DFT results

short-circuited metal-ferroelectric-metal capacitor of P4mm PbTiO3(001) with RuO2-terminated SrRuO3(001) as the metal, 17 cation planes thick, ending in PbO, at -2% biaxial strain, cubic perovskite SrRuO3 strained to fit the film, abrupt single-domain model, at the interface that the polarization points toward; r²SCAN+rVV10 (remark: not checked against measurements); areal density of contacts from the film's Pb to the electrode's Ru 27.7 per nm²; shortest length of contacts from the film's Pb to the electrode's Ru 3.25 Å; mean length of contacts from the film's Pb to the electrode's Ru 3.25 Å; areal density of contacts from the film's Pb to the electrode's Sr 6.9 per nm²; shortest length of contacts from the film's Pb to the electrode's Sr 3.95 Å; mean length of contacts from the film's Pb to the electrode's Sr 3.95 Å